Calculated properties

| Formula | Symmetry | Case | Theory | Carbon-13 contact hyperfine coupling [MHz] | Anisotropic ¹³C HFC A_aniso (A∥ = A_iso + 2A_aniso) [MHz] | Integrated spin magnetization in the atom's Voronoi volume [electrons] |
|---|---|---|---|---|---|---|
| 4H-silicon carbide | - | Fe substituting for Si (Fe_Si), 4H polytype, charge 0, spin 2, on the hexagonal site of Si, about Cs symmetry, nucleus: C with 3 Si at 1.85 to 1.86 Å and 1 Fe at 1.98 Å, 1.98 Å from the atom with the most spin | DD-PBE0 on HSE06 geometries | 6.31 | 4.19 | 0.168 |
| carbon | #227 | substitutional Cl dopant (Cl_C), charge -1, spin 1, about C2v symmetry, nucleus: C with 4 C at 1.48 to 1.56 Å, 1.48 Å from the atom with the most spin, mean of 4 alike | PBEsol on HSE06 geometries | -7.84 | 0.58 | 0.005 |